a-InGaZnO (In:Ga:Zn = 4:2:3), O atom (bonded to 3 In; to 3 In and 1 Zn without the defect; 2.69 Å from the defect) at interstitial H (charge -1; as H on metal; nearest metals Zn at 1.6 Å, In at 1.9 Å, In at 2.4 Å, In at 3.1 Å and In at 3.2 Å) by LAK on r2SCAN geometries (remark: such values missed their lab check; a learned potential made the glass; usually not the lowest form at this charge; includes a lasting rearrangement of the glass; the sign means little, as η is near 1) -> C_Q (e²qQ/h) of ¹⁷O -3.46 MHz
low-density non-crystalline InGaZnO4 (mass density 4.75 g/cm³), O atom (bonded to 1 In and 1 Ga at 1.77 to 1.98 Å), defect-free, quenched sample 4 by LAK on r2SCAN geometries (remark: such values missed their lab check; a learned potential made the glass) -> C_Q (e²qQ/h) of ¹⁷O -5.61 MHz
amorphous In-Ga oxide (In:Ga = 3:1), O atom (bonded to 1 In and 2 Ga; 3.87 Å from the defect) at an O vacancy holding one H (charge -1; as H on metal; the missing O was bonded to 3 In and 1 Ga; nearest metals Ga at 1.3 Å, In at 1.7 Å, In at 2.6 Å, In at 2.6 Å and In at 3.7 Å) by r2SCAN meta-GGA (remark: such values missed their lab check; a learned potential made the glass; metals trap two of the electrons, and in HSE06 such forms are almost never as stable as charge +1) -> C_Q (e²qQ/h) of ¹⁷O 5.80 MHz, quadrupolar asymmetry parameter ηQ 0.29
amorphous Ga-Zn oxide (Ga:Zn = 2:1), O atom (bonded to 3 Ga; 3.30 Å from the defect) at an O vacancy holding one H (charge +1; as H on metal; the missing O was bonded to 3 Ga; nearest metals Ga at 1.8 Å, Ga at 2.0 Å, Ga at 2.3 Å, Zn at 3.2 Å and Ga at 3.3 Å) by HSE06 on r2SCAN geometries (remark: such values missed their lab check; a learned potential made the glass) -> C_Q (e²qQ/h) of ¹⁷O 4.65 MHz
amorphous ternary oxide containing indium and zinc in a mole ratio of 1 to 2, O atom (of a hydroxyl; neighbours Zn at 1.94 Å (which has 4 O), In at 2.33 Å (4 O), In at 2.47 Å (7 O); H at 0.976 Å; 0.98 Å from the defect) at interstitial H (charge -1; as a hydroxyl; nearest metals Zn at 2.4 Å, Zn at 2.5 Å, In at 2.6 Å, In at 2.6 Å and In at 2.8 Å) by LAK on r2SCAN geometries (remark: such values missed their lab check; a learned potential made the glass; it may ionize in a larger cell; metals trap two of the electrons, and in HSE06 such forms are almost never as stable as charge +1; includes a lasting rearrangement of the glass) -> C_Q (e²qQ/h) of ¹⁷O -5.99 MHz, quadrupolar asymmetry parameter ηQ 0.25
amorphous ternary oxide containing indium and zinc in a mole ratio of 1 to 3, O atom (bonded to 4 In at 2.16 to 2.32 Å), defect-free, quenched sample 1 by r2SCAN meta-GGA (remark: such values missed their lab check; a learned potential made the glass) -> C_Q (e²qQ/h) of ¹⁷O -2.22 MHz, quadrupolar asymmetry parameter ηQ 0.23
a-InGaZnO (In:Ga:Zn = 5:1:3), O atom (bonded to 1 In and 3 Zn; 3.63 Å from the defect) at interstitial H (charge -1; as a hydroxyl; nearest metals Zn at 2.6 Å, In at 2.6 Å, Zn at 3.0 Å, In at 3.0 Å and In at 3.2 Å) by r2SCAN meta-GGA (remark: such values missed their lab check; a learned potential made the glass; it may ionize in a larger cell; metals trap two of the electrons, and in HSE06 such forms are almost never as stable as charge +1; includes a lasting rearrangement of the glass) -> C_Q (e²qQ/h) of ¹⁷O -2.49 MHz, quadrupolar asymmetry parameter ηQ 0.55
amorphous In-Ga-Zn oxide (In:Ga:Zn = 1:3:2), O atom (bonded to 1 In and 2 Ga at 1.81 to 2.09 Å), defect-free, quenched sample 4 by r2SCAN with semicore states (remark: such values missed their lab check; a learned potential made the glass) -> C_Q (e²qQ/h) of ¹⁷O 5.92 MHz